Computed values

[HSE06] NiCoIr2, (100) slab, thickness of about 7 Å, with substitution of the outermost Co by Pt: electronic density of states near the Fermi level (within about 0.2 eV) = 0.495 states/eV per atom, spin polarization P close to the Fermi level = 3.31 %, largest on-site spin moment = 2.210 μ_B
[r²SCAN] rock-salt thulium monoantimonide: electronic density of states near the Fermi level (within about 0.2 eV) = 3.413 states/eV per atom, avg. Fermi velocity v_F = 0.998 10⁵ m/s, spin polarization P close to the Fermi level = -87.82 %, largest on-site spin moment = 1.555 μ_B
[r²SCAN] RhAl8 (I4/mmm), (110) surface, 11.9 Å film: electronic density of states near the Fermi level (within about 0.2 eV) = 0.488 states/eV per atom
[MS-PBEl] Au4Si, (110) slab, approximately 8 Å thick (remark: doubtful): electronic density of states near the Fermi level (within about 0.2 eV) = 0.201 states/eV per atom
[HSE06] PdWP2 (P63/mmc), (11-20) surface, 8.5 Å film: electronic density of states near the Fermi level (within about 0.2 eV) = 0.336 states/eV per atom
[LDA] Sn2Sc6N (Fm-3m): electronic density of states near the Fermi level (within about 0.2 eV) = 1.082 states/eV per atom
[LDA] In3GaTe4 (R-3m), (11-20) surface, 10.7 Å film: electronic density of states near the Fermi level (within about 0.2 eV) = 0.178 states/eV per atom
[r²SCAN] Al6PtLa2Si4 (R-3m), (10-11)-oriented surface, 10.8 Å slab: electronic density of states near the Fermi level (within about 0.2 eV) = 0.280 states/eV per atom
[r²SCAN] CuNiRu2 (P4/mmm): electronic density of states near the Fermi level (within about 0.2 eV) = 1.097 states/eV per atom, avg. Fermi velocity v_F = 3.406 10⁵ m/s
[optB88-vdW] PdRh2Ru (P4/mmm), (110)-oriented surface, 5.7 Å slab (remark: doubtful): electronic density of states near the Fermi level (within about 0.2 eV) = 1.292 states/eV per atom
[r²SCAN] Fe2Sr2OSe2F2 (I4/mmm), (100)-oriented surface, 8.0 Å slab: electronic density of states near the Fermi level (within about 0.2 eV) = 0.140 states/eV per atom, spin polarization P close to the Fermi level = -99.92 %, largest on-site spin moment = 3.555 μ_B
[PBEsol] Ni5Ge (C2/m): electronic density of states near the Fermi level (within about 0.2 eV) = 1.298 states/eV per atom, spin polarization P close to the Fermi level = -22.84 %, G_H = 76.56 GPa, Young's modulus (Voigt–Reuss–Hill average) = 206.1 GPa, largest on-site spin moment = 0.176 μ_B, Hill-averaged Poisson ratio = 0.346
[LDA] WReSe4 (Pmmn), sheet, 1 layer: electronic density of states near the Fermi level (within about 0.2 eV) = 0.426 states/eV per atom
[PBEsol] Ti5RhSb2 (I4/mcm), (101) surface, 11.5 Å film: electronic density of states near the Fermi level (within about 0.2 eV) = 1.319 states/eV per atom
[vdW-DF2] Cu3Ge (tricopper germanide) (P63/mmc), (10-11)-oriented surface, 12.2 Å slab: electronic density of states near the Fermi level (within about 0.2 eV) = 0.309 states/eV per atom
[HSE06] Al2AuTi3 (P4/mmm): electronic density of states near the Fermi level (within about 0.2 eV) = 0.683 states/eV per atom